Calculated properties

compound & space group & theory & V/N [A^3/atom] \\
\hline
Sc4Ni6SnGe3 & Pm & BEEF-vdW & 15.8 \\